Computed values

* (101) surface of α-cristobalite SiO2 with 4.9 Q³ silanols/nm², band of the O-H stretch of weakly hydrogen-bonded OH bonded to Si (3 modes per cell) at the reacting site after the step O-SiMe3* + Si2Cl6 → O-Si(SiCl3)Cl2* + SiMe3Cl (earlier: SiMe3(NMe2) binds at O-H and loses NMe2 as HNMe2; SiCl3 = trichlorosilyl), 1.6 nm² cell: r2SCAN+rVV10 (remark: such values missed their lab check in r2SCAN+rVV10; the product may have lower forms) harmonic wavenumber of the band's lowest mode 3747 cm-1, harmonic wavenumber of the band's highest mode 3760 cm-1
* Ru(0001) with hcp-site O at one-quarter-monolayer coverage in a (2×2) arrangement, band of the in-plane vibration of H bonded to three Ru (the lower in wavenumber of 2 such; 2 modes per cell) at the reacting site after the step H2 → H* + H* (H2 dissociates at a bond to H), 1.0 nm² cell: r2SCAN+rVV10 (remark: such values missed their lab check in r2SCAN+rVV10; the product may have lower forms) harmonic wavenumber of the band's lowest mode 733 cm-1, harmonic wavenumber of the band's highest mode 754 cm-1
* aminated monoclinic-phase HfO2(001) surface with 3.8 nm⁻² bridging NH2 plus 3.8 nm⁻² bridging OH, band of the rock of CH3 bonded to Si (the highest in wavenumber of 3 such; 3 modes per cell) at the reacting site after the step N-H* + SiMe3(NMe2) → N-SiMe3* + HNMe2, 1.1 nm² cell: r2SCAN+rVV10 (remark: such values missed their lab check in r2SCAN+rVV10; the product may have lower forms) harmonic wavenumber of the band's lowest mode 845 cm-1, harmonic wavenumber of the band's highest mode 880 cm-1
* otherwise hydrogen-terminated Si(110) surface, band of the antisymmetric deformation of GeH3 bonded to Si (mixed with the antisymmetric deformation of GeH3 bonded to Ge; 2 modes per cell) at the reacting site after the step Ge2H6(g) → GeH3* + GeH3* (at two bonded surface atoms (bare Si and bare Ge)), 1.3 nm² cell: r2SCAN+rVV10 (remark: the product may have lower forms) harmonic wavenumber of the band's lowest mode 875 cm-1, harmonic wavenumber of the band's highest mode 888 cm-1